First-principles data

[TASK on r2SCAN geometries] hexagonal ZnO (P63mc) with F substituting for 6.25% of the O atoms (2.6×10²¹ cm⁻³), periodic dopants in the neutral charge state, lattice vectors of the r2SCAN-relaxed undoped host, spin-orbit effects omitted (remark: the same calculation in HSE06 missed its lab check): calculated ΔE_g (undoped host, same electron density, jellium background) = -0.145 eV, optical band gap widening (undoped host, same electron concentration, jellium background) = 1.833 eV, optical effective mass for the same electron doping modelled by a uniform neutralising background instead of dopants = 0.556 m0, unscreened plasma energy E_p of the undoped host with an equal conduction-electron density on a uniform positive background = 2.56 eV
[r2SCAN meta-GGA] Ge (Fd-3m) with Tl on 1.56% of the Ge sites (6.8×10²⁰ cm⁻³), periodic array of neutral dopants, at the undoped r2SCAN lattice, no spin-orbit coupling, conduction band edge taken at L (remark: the same calculation in HSE06 missed its lab check; the band edge that is followed isn't the host's outermost in this method): calculated host band gap change from the same number of free holes alone (jellium countercharge, no dopant atoms) = 0.008 eV
[HSE06 on r2SCAN geometries] heavily B-doped Si₃Ge (P-4m2) with 3.12% substitution on the Ge sublattice (3.8×10²⁰ cm⁻³), ordered alloy, neutral dopants in a periodic supercell, undoped r2SCAN lattice parameters, without SOC (remark: this method missed its lab check): calculated host band gap change from the same number of free holes alone (jellium countercharge, no dopant atoms) = -0.011 eV, optical mass m_opt with the acceptors replaced by host atoms and jellium at the same hole count = 0.328 m0, unscreened plasma energy of the undoped host at the same hole concentration with a jellium background = 1.26 eV
[TASK on r2SCAN geometries] 4H-SiC:N (P63mc, [N] = 1.0×10²¹ cm⁻³, 2.08% of C sites), periodic supercell, dopant charge state q = 0, k site next to 4 Si, undoped r2SCAN cell parameters, site point group 3m, SOC not included (remark: the same calculation in HSE06 missed its lab check; another form is close in energy, and other methods may prefer it): calculated ΔE_g (undoped host, same electron density, jellium background) = -0.026 eV, optical effective mass for the same electron doping modelled by a uniform neutralising background instead of dopants = 0.417 m0, unscreened plasma energy E_p of the undoped host with an equal conduction-electron density on a uniform positive background = 1.83 eV
[LAK on r2SCAN geometries] Fd-3m Si_(1−x)Sb_x with x = 0.463% (2.3×10²⁰ substitutional Sb atoms per cm³), periodic dopants in the neutral charge state, lattice vectors of the r2SCAN-relaxed undoped host, spin-orbit effects omitted (remark: the same calculation in HSE06 missed its lab check): calculated ΔE_g (undoped host, same electron density, jellium background) = -0.001 eV, optical effective mass for the same electron doping modelled by a uniform neutralising background instead of dopants = 0.317 m0, unscreened plasma energy E_p of the undoped host with an equal conduction-electron density on a uniform positive background = 0.999 eV
[LAK on r2SCAN geometries] hexagonal GaN (P63mc) with O substituting for 6.25% of the N atoms (2.7×10²¹ cm⁻³), periodic dopants in the neutral charge state, lattice vectors of the r2SCAN-relaxed undoped host, spin-orbit effects omitted (remark: the same calculation in HSE06 missed its lab check): calculated ΔE_g (undoped host, same electron density, jellium background) = -0.051 eV, optical band gap widening (undoped host, same electron concentration, jellium background) = 2.135 eV, optical effective mass for the same electron doping modelled by a uniform neutralising background instead of dopants = 0.625 m0, unscreened plasma energy E_p of the undoped host with an equal conduction-electron density on a uniform positive background = 2.46 eV
[r2SCAN meta-GGA] 3C-SiC (F-43m) with P on 3.12% of the C sites (1.5×10²¹ cm⁻³), periodic array of neutral dopants, at the undoped r2SCAN lattice, no spin-orbit coupling (remark: the same calculation in HSE06 missed its lab check): calculated ΔE_g (undoped host, same electron density, jellium background) = -0.013 eV, optical effective mass for the same electron doping modelled by a uniform neutralising background instead of dopants = 0.371 m0, unscreened plasma energy E_p of the undoped host with an equal conduction-electron density on a uniform positive background = 2.37 eV
[HSE06 on r2SCAN geometries] heavily boron-doped SiGe (F-43m, 1.5×10²¹ dopant atoms/cm³ on 6.25% of the germanium sites), ordered alloy, neutral dopants in a periodic supercell, undoped r2SCAN lattice parameters, without SOC (remark: this method missed its lab check): calculated host band gap change from the same number of free holes alone (jellium countercharge, no dopant atoms) = 0.002 eV, optical mass m_opt with the acceptors replaced by host atoms and jellium at the same hole count = 0.348 m0, unscreened plasma energy of the undoped host at the same hole concentration with a jellium background = 2.41 eV
[HSE06 on r2SCAN geometries] InAs (F-43m) at a substitutional Zn doping level of 5.6×10²⁰ cm⁻³ (In-site dopant fraction x = 3.12%), ordered neutral dopants, r2SCAN+rVV10 lattice parameters of the pristine host, spin-orbit coupling neglected (remark: this method missed its lab check): calculated host band gap change from the same number of free holes alone (jellium countercharge, no dopant atoms) = -0.008 eV, shift of the absorption edge to higher energy in the dopant-free host with the same number of holes in jellium = 0.382 eV, optical mass m_opt with the acceptors replaced by host atoms and jellium at the same hole count = 0.449 m0, unscreened plasma energy of the undoped host at the same hole concentration with a jellium background = 1.31 eV
[r2SCAN meta-GGA] P-doped 3C-SiC (F-43m) with 6.25% of the C sites substituted (3.0×10²¹ cm⁻³), periodic dopants in the neutral charge state, lattice vectors of the r2SCAN-relaxed undoped host, spin-orbit effects omitted (remark: the same calculation in HSE06 missed its lab check): calculated ΔE_g (undoped host, same electron density, jellium background) = -0.027 eV, optical effective mass for the same electron doping modelled by a uniform neutralising background instead of dopants = 0.411 m0, unscreened plasma energy E_p of the undoped host with an equal conduction-electron density on a uniform positive background = 3.18 eV
[TASK on r2SCAN geometries] ZnO (space group P6_3mc) doped with 5.9×10²⁰ cm⁻³ of Al replacing 1.39% of the Zn atoms, periodic dopants in the neutral charge state, lattice vectors of the r2SCAN-relaxed undoped host, spin-orbit effects omitted (remark: the same calculation in HSE06 missed its lab check): calculated ΔE_g (undoped host, same electron density, jellium background) = -0.029 eV, optical band gap widening (undoped host, same electron concentration, jellium background) = 0.857 eV, optical effective mass for the same electron doping modelled by a uniform neutralising background instead of dopants = 0.397 m0, unscreened plasma energy E_p of the undoped host with an equal conduction-electron density on a uniform positive background = 1.43 eV
[LAK on r2SCAN geometries] Hf-substituted R3m InGaZnO₄ (In-site fraction 6.25%, dopant density 7.7×10²⁰ cm⁻³), crystal with Ga and Zn in separate layers, periodic array of neutral dopants, at the undoped r2SCAN lattice, site symmetry 3m, no spin-orbit coupling (remark: the same calculation in HSE06 missed its lab check; another form is close in energy, and other methods may prefer it): calculated ΔE_g (undoped host, same electron density, jellium background) = 0.010 eV, optical band gap widening (undoped host, same electron concentration, jellium background) = 0.990 eV, optical effective mass for the same electron doping modelled by a uniform neutralising background instead of dopants = 0.393 m0, unscreened plasma energy E_p of the undoped host with an equal conduction-electron density on a uniform positive background = 1.64 eV
[LAK on r2SCAN geometries] P-4m2 phase of Si₃Ge in which antimony substitutes for 12.5% of the germanium atoms (1.5×10²¹ dopants per cm³), ordered alloy, neutral dopants in a periodic supercell, undoped r2SCAN lattice parameters, without SOC (remark: the same calculation in HSE06 missed its lab check): calculated ΔE_g (undoped host, same electron density, jellium background) = 0.001 eV
[r2SCAN meta-GGA] heavily selenium-doped InAs (F-43m, 1.1×10²¹ dopant atoms/cm³ on 6.25% of the arsenic sites), ordered neutral dopants, r2SCAN+rVV10 lattice parameters of the pristine host, spin-orbit coupling neglected (remark: the same calculation in HSE06 missed its lab check): calculated ΔE_g (undoped host, same electron density, jellium background) = -0.015 eV
[HSE06 on r2SCAN geometries] Fd-3m Si_(1−x)Ga_x with x = 1.85% (9.2×10²⁰ substitutional Ga atoms per cm³), periodic dopants in the neutral charge state, lattice vectors of the r2SCAN-relaxed undoped host, spin-orbit effects omitted (remark: this method missed its lab check): calculated host band gap change from the same number of free holes alone (jellium countercharge, no dopant atoms) = -0.014 eV, optical mass m_opt with the acceptors replaced by host atoms and jellium at the same hole count = 0.372 m0, unscreened plasma energy of the undoped host at the same hole concentration with a jellium background = 1.85 eV
[LAK on r2SCAN geometries] 4H-SiC:Al (P63mc, [Al] = 1.0×10²¹ cm⁻³, 2.08% of Si sites), charge-neutral periodic doping, hexagonal site bonded to 4 carbon atoms, cell fixed to the undoped r2SCAN lattice, dopant site symmetry 3m, no spin-orbit interaction (remark: the same calculation in HSE06 missed its lab check; another form is close in energy, and other methods may prefer it): calculated host band gap change from the same number of free holes alone (jellium countercharge, no dopant atoms) = 0.026 eV, optical mass m_opt with the acceptors replaced by host atoms and jellium at the same hole count = 1.07 m0, unscreened plasma energy of the undoped host at the same hole concentration with a jellium background = 1.14 eV
[TASK on r2SCAN geometries] InP (F-43m) with Si on 6.25% of the In sites (1.2×10²¹ cm⁻³), periodic array of neutral dopants, at the undoped r2SCAN+rVV10 lattice, no spin-orbit coupling (remark: the same calculation in HSE06 missed its lab check): calculated ΔE_g (undoped host, same electron density, jellium background) = -0.042 eV
[TASK on r2SCAN geometries] Si (Fd-3m) with Bi on 0.781% of the Si sites (3.9×10²⁰ cm⁻³), periodic array of neutral dopants, at the undoped r2SCAN lattice, no spin-orbit coupling (remark: the same calculation in HSE06 missed its lab check): calculated ΔE_g (undoped host, same electron density, jellium background) = -0.009 eV, optical effective mass for the same electron doping modelled by a uniform neutralising background instead of dopants = 0.317 m0, unscreened plasma energy E_p of the undoped host with an equal conduction-electron density on a uniform positive background = 1.30 eV
[TASK on r2SCAN geometries] InGaZnO4 (R3m) with Zr on 6.25% of the Ga sites (7.7×10²⁰ cm⁻³), crystal with Ga and Zn in separate layers, periodic array of neutral dopants, at the undoped r2SCAN lattice, no spin-orbit coupling (remark: the same calculation in HSE06 missed its lab check): calculated ΔE_g (undoped host, same electron density, jellium background) = -0.023 eV, optical band gap widening (undoped host, same electron concentration, jellium background) = 0.906 eV, optical effective mass for the same electron doping modelled by a uniform neutralising background instead of dopants = 0.399 m0, unscreened plasma energy E_p of the undoped host with an equal conduction-electron density on a uniform positive background = 1.63 eV
[r2SCAN on r2SCAN+rVV10 geometries] Ta-doped 2H-WSe₂ (P63/mmc) with 3.12% of W sites substituted (5.0×10²⁰ cm⁻³), non-SOC calculation, bulk layered phase, ordered array of charge-neutral dopants, undoped lattice constants from r2SCAN+rVV10 (remark: the same calculation in HSE06 missed its lab check): calculated host band gap change from the same number of free holes alone (jellium countercharge, no dopant atoms) = 0.007 eV
[LAK on r2SCAN geometries] hexagonal GaN (P63mc) with Se substituting for 2.78% of the N atoms (1.2×10²¹ cm⁻³), periodic dopants in the neutral charge state, lattice vectors of the r2SCAN-relaxed undoped host, spin-orbit effects omitted (remark: the same calculation in HSE06 missed its lab check): calculated ΔE_g (undoped host, same electron density, jellium background) = -0.022 eV, optical band gap widening (undoped host, same electron concentration, jellium background) = 1.471 eV, optical effective mass for the same electron doping modelled by a uniform neutralising background instead of dopants = 0.459 m0, unscreened plasma energy E_p of the undoped host with an equal conduction-electron density on a uniform positive background = 1.91 eV
[LAK on r2SCAN geometries] InP (F-43m) at a substitutional Si doping level of 3.1×10²⁰ cm⁻³ (P-site dopant fraction x = 1.56%), ordered neutral dopants, r2SCAN+rVV10 lattice parameters of the pristine host, spin-orbit coupling neglected (remark: the same calculation in HSE06 missed its lab check): calculated host band gap change from the same number of free holes alone (jellium countercharge, no dopant atoms) = 0.005 eV, shift of the absorption edge to higher energy in the dopant-free host with the same number of holes in jellium = 0.213 eV, optical mass m_opt with the acceptors replaced by host atoms and jellium at the same hole count = 0.539 m0, unscreened plasma energy of the undoped host at the same hole concentration with a jellium background = 0.886 eV
[LAK on r2SCAN geometries] P-doped 3C-SiC (F-43m, 7.6×10²⁰ cm⁻³, 1.56% of C sites substituted), periodic dopants in the neutral charge state, lattice vectors of the r2SCAN-relaxed undoped host, spin-orbit effects omitted (remark: the same calculation in HSE06 missed its lab check): calculated ΔE_g (undoped host, same electron density, jellium background) = -0.025 eV, optical effective mass for the same electron doping modelled by a uniform neutralising background instead of dopants = 0.350 m0, unscreened plasma energy E_p of the undoped host with an equal conduction-electron density on a uniform positive background = 1.72 eV
[TASK on r2SCAN geometries] Si₃Ge in the P-4m2 structure with 3.12% substitution of Ge by P (dopant density 3.8×10²⁰ cm⁻³), ordered alloy, neutral dopants in a periodic supercell, undoped r2SCAN lattice parameters, without SOC (remark: the same calculation in HSE06 missed its lab check): calculated ΔE_g (undoped host, same electron density, jellium background) = -0.014 eV